Simulation summary

DFT-HSE06 gives C11H11NO4 (P21) a computed minimum direct band gap of 5.40 eV and a computed band gap in the presence of spin-orbit coupling of 5.35 eV.

DFT-r2SCAN predicts that tetragonal Li2CaNpS4 (I-4m2, tetragonal) has an electron effective mass of 6.30 mₑ.

r²SCAN+rVV10 shifted to the HSE06 gap gives AgZn2AlTe4 (I-42m) a refractive index in the long-wavelength limit of 2.73, an optical dielectric constant of 7.48, an index of refraction at 589 nm of 3.09, a long-wavelength refractive-index anisotropy of 0.006, a birefringence (λ = 589 nm) of 0.050 and a photon energy at which the direct absorption coefficient reaches 1 μm⁻¹ of 2.17 eV.

r²SCAN+rVV10 shifted to the HSE06 gap predicts that orthorhombic Cs2GaTiS4 (Fddd, orthorhombic) has a refractive index in the long-wavelength limit of 2.01, an optical dielectric constant of 4.03, an index of refraction at 589 nm of 2.22, a long-wavelength refractive-index anisotropy of 0.288, a birefringence (λ = 589 nm) of 0.650 and a photon energy at which the direct absorption coefficient reaches 1 μm⁻¹ of 2.19 eV.

r²SCAN+U gives monoclinic Tl2UBr4F2 (C2/m, monoclinic) an E_form of -1.98 eV per atom.

DFT-r2SCAN gives tetragonal MgIrIn4 (I4/mcm, tetragonal) a volume of 21.7 A^3/atom.

DFT-r2SCAN gives orthorhombic Ni2RuPt3 (Cmmm, orthorhombic) a computed band gap in the presence of spin-orbit coupling of 0.00 eV.

r²SCAN+rVV10 gives orthorhombic Au2GeS3 (Cmc2_1, orthorhombic) a m*h,∥c of 0.41 mₑ, a hole effective mass along the a axis of 0.67 mₑ and an effective hole mass parallel to b of 1.3 mₑ.

DFT-r2SCAN gives La2YbH8 (Immm) a real part ε1 of the complex permittivity for 633 nm light of 5.5 and an optical dielectric constant (imaginary part, 633 nm) of 2.2.

DFT-r2SCAN predicts that NiRhPtZn (I-4m2) has a resistivity × MFP, worst axis of 10.5 ×10⁻¹⁶ Ω m² and a spin polarization of the current of 55 %.

DFT-r2SCAN gives tetragonal SrGeN (P4/nmm, tetragonal) a CIELAB lightness of 82, a CIELAB a* of -8, a CIE b* of 31 and a chroma C* of 32.

DFT-r2SCAN predicts that cubic SrPdGe (P2_13, cubic) has an interband imaginary permittivity ε″ at 0.5 eV of 40, an interband imaginary permittivity ε″ at 0.75 eV of 41, an interband imaginary permittivity ε″ at 1 eV of 31, an interband imaginary permittivity ε″ at 1.25 eV of 22, an interband imaginary permittivity ε″ at 1.5 eV of 16 and an interband imaginary permittivity ε″ at 2 eV of 16.

DFT-r2SCAN gives Hf3VFe4 (P4/mmm) an interband imaginary permittivity ε″ at 0.5 eV of 48, an interband imaginary permittivity ε″ at 0.75 eV of 35, an interband imaginary permittivity ε″ at 1 eV of 25, an interband imaginary permittivity ε″ at 1.25 eV of 27, an interband imaginary permittivity ε″ at 1.5 eV of 22 and an interband imaginary permittivity ε″ at 2 eV of 21.

DFT-r2SCAN gives Sc4CBiSb (Cmcm) a N(EF) including spin-orbit coupling of 0.71 per eV per atom.

DFT-r2SCAN predicts that tetragonal Ca7Pt4Sn13 (P4/m, tetragonal) has a mean Bader effective charge QB of Ca of 1.39 e, a mean Bader effective charge QB of Pt of -1.44 e and a mean Bader effective charge QB of Sn of -0.31 e.

r²SCAN+rVV10 gives triclinic CsCuIBr6 (P1, triclinic) a bromine 4p occupation number per atom of 5.4 and a normalized first moment of the occupied Br 4p projected density of states about the VBM of -1.80 eV.

DFT-r2SCAN predicts that monoclinic BiAlS2 (C2/c, monoclinic) (remark: metallic, and in good metals electrons carry most of the heat) has a B/G ratio of 2.86, a longitudinal speed of sound of 4.47 km/s, a shear sound velocity of 2.18 km/s, a mean sound velocity vm of 2.45 km/s, a Debye temperature (ΘD) of 260 K and a κ_min of 0.63 W/m·K.

DFT-r2SCAN predicts that rhombohedral Cs8Ga11 (R-3c, rhombohedral) has a first-neighbor distance r(Ga–Ga) of 2.62 Å and a shortest Cs–Ga distance of 3.71 Å.

r²SCAN+rVV10 predicts that monoclinic C15H14N4O (P2_1, monoclinic) has an electron density-of-states effective mass of 5.8 mₑ, a 300 K effective density of conduction-band states NC of 3.5e+20 per cm³, a CB1–CB2 separation of 0.10 eV, a hole mass of 2.9 mₑ, a density of states effective mass of holes of 3.3 mₑ and an effective density of states in the valence band at 300 K of 1.5e+20 per cm³.

DFT-r2SCAN predicts that Cu2NiGe (I4/mmm) has a copper 3d occupation number per atom of 9.7, a band center ε_3d − EF of occupied Cu states of -3.32 eV, a nickel 3d occupation number per atom of 9.0, a band center ε_3d − EF of occupied Ni states of -1.79 eV, a germanium 4s occupation number per atom of 1.5 and a band center ε_4s − EF of occupied Ge states of -9.49 eV.

r²SCAN+rVV10 predicts that orthorhombic RaLaCuS3 (Cmcm, orthorhombic) has a mean Bader effective charge QB of Ra of 1.52 e, a mean Bader effective charge QB of La of 1.87 e, a mean Bader effective charge QB of Cu of 0.40 e and a mean Bader effective charge QB of S of -1.27 e.

r²SCAN+rVV10 gives C4H4O4N2 (P21/c) a computed band gap of 2.10 eV.

DFT-r2SCAN predicts that Zr2MnPd (P4/mmm) has a CIELAB lightness of 79, a CIELAB a* of -1, a CIE b* of 8 and a chroma C* of 8.

DFT-r2SCAN predicts that Sc6MgNi5 (Cmmm) has an interband imaginary permittivity ε″ at 3 eV of 13 and an interband imaginary permittivity ε″ at 5 eV of 7.6.